[r2SCAN meta-GGA] Zr3SnN2 (P63/mmc), (10-12) surface: work function φ = 3.38 eV
[r2SCAN meta-GGA] NbBe4 (I4/mmm), (101) facet: work function φ = 4.78 eV